{"formula": "MgGa2SnN4", "sg": "I-42m", "xc": "derived from G0W0 from HSE06", "E_g(G0W0) − E_g(HSE06) [eV]": 0.59}
{"formula": "BeZnTe2", "sg": "P-4m2, #115", "xc": "derived from G0W0 from HSE06", "E_g(G0W0) − E_g(HSE06) [eV]": 0.61}
{"formula": "Cd3Se2S", "sg": "Cc", "xc": "derived from G0W0 from HSE06", "E_g(G0W0) − E_g(HSE06) [eV]": 0.49}
{"formula": "In4SnSe8", "sg": "R3m", "xc": "derived from G0W0 from HSE06", "E_g(G0W0) − E_g(HSE06) [eV]": 0.32}